DFT results

monoclinic P21/c ZrO2 (001) sandwiched between O-terminated RuO2(100) electrodes under short-circuit conditions, 8 cation planes thick, clamped to the polar phase's lattice, twofold axis a along the polar phase's long axis, rutile RuO2 strained to fit the film, abrupt single-domain model
functional: LDA on r2SCAN+rVV10 geometries
remark: the same calculation in HSE06 missed its lab check; an electrode reconstructed
interfacial EC − EF (top and bottom average): 2.11 eV
EF − E_VBM (mean of both interfaces): 1.49 eV

parallel-stacked InTe bilayer (GaSe structure) along the AbbA BccB → AbbA CaaC sliding path, sites lettered from the bottom, anions in capitals
functional: r2SCAN+rVV10
remark: not checked against measurements
C11 (2D, monolayer): 50.5 N/m
C12 (2D, monolayer): 13.4 N/m

a single Pt adatom on Al(111) under 1.5% of biaxial compression
functional: transition-state theory on PBEsol with r2SCAN+rVV10's prefactor
remark: not checked against measurements; only a scale, as the barrier is under 3 kT
single-path hopping rate in the most favourable direction at 100 °C: 1.4e+11 s⁻¹
single-path hopping rate in the most favourable direction at 250 °C: 3.1e+11 s⁻¹
single-path hopping rate in the most favourable direction at 400 °C: 4.9e+11 s⁻¹

amorphous InGaZnO4 of low density (5.24 g/cm³), H atom (neighbours Zn at 1.68 Å (which has 3 O), Ga at 1.69 Å (4 O); nearest O at 2.33 and 2.41 Å) at an O vacancy with one H 2.5 Å away (charge 0; as H on metal; the missing O was bonded to 1 In, 1 Ga and 1 Zn; the metals nearest to the vacant site are In at 2.0 Å, Zn at 2.2 Å, In at 2.6 Å, Ga at 3.1 Å and Zn at 3.1 Å)
functional: DFT-r2SCAN
remark: a learned potential made the glass; this form is never the stable one in HSE06
s-projected atomic spin population (PAW sphere): 0.010 electrons